Calculated properties

* SrCaRh2Zn (space group Imm2): r2SCAN+rVV10 theoretical bandgap energy 0.00 eV